Simulation summary

Q: What does HSE06 (partly with r²SCAN force constants) + T-matrix and Boltzmann transport give for Co on C's site in 3C-SiC (space group F-43m) (charge +1, Co relaxed off the site, like an interstitial beside a vacancy, no free-carrier scattering, 1e20 defects/cm³) (remark: the same calculation in r2SCAN missed its lab check on dopants that give free carriers; the defect's scattering is probably a little low; from a small supercell, whose images affect the defect strongly; rough, as a distortion around the defect is nearly unstable)?
A: The mode-averaged phonon-defect scattering rate at 2 THz with only the interatomic force constants (IFCs) perturbed is 1.8 ns⁻¹, the mode-averaged phonon-defect scattering rate at 3 THz with only the interatomic force constants (IFCs) perturbed is 38 ns⁻¹, the mode-averaged phonon-defect scattering rate at 4 THz with only the interatomic force constants (IFCs) perturbed is 230 ns⁻¹, the mode-averaged phonon-defect scattering rate at 6 THz with only the interatomic force constants (IFCs) perturbed is 41 ns⁻¹, the mode-averaged phonon-defect scattering rate at 8 THz with only the interatomic force constants (IFCs) perturbed is 140 ns⁻¹ and the mode-averaged phonon-defect scattering rate at 12 THz with only the interatomic force constants (IFCs) perturbed is 130 ns⁻¹.